First-principles data

MgCdZnHgTe4 (Pmm2), -1% uniaxial strain along [010]
functional: PBEsol+D3
computed band gap: 0.69 eV

SrNiSeO6 (No. 149)
functional: HSE06
computed band gap: 3.14 eV